Computed values

We ran HSE06 on a hafnium substitutional on beryllium in bromellite (BeO) (defect charge of +2) (remark: rough, as a distortion around the defect is nearly unstable) and found that its Hf self-force constant along the softest principal axis is 33.2 eV/Å², its middle eigenvalue of the on-site force-constant matrix of Hf is 44.9 eV/Å² and its on-site force constant of Hf along the stiffest direction is 44.9 eV/Å².